DFT results

Calculations on Pt2Ni2GeSi3 (No. 6) (+1% [100] uniaxial strain) with PET-OMat-S (machine-learned potential) yield an energy relative to the unstrained structure of 0.430 meV per atom and a tension-positive uniaxial stress of 1.059 GPa. With GGA-PBE, we obtain for BaSrHf2O6 (No. 25) (+1.2% [001] uniaxial strain) an energy relative to the unstrained structure of 1.306 meV per atom and a tension-positive uniaxial stress of 2.431 GPa.